(110)-oriented Zr8Re surface in C2/m, #12 by r2SCAN → work function φ 3.3 eV
Y6TaO12 in R-3, (21-34) surface by r2SCAN → work function φ 5.3 eV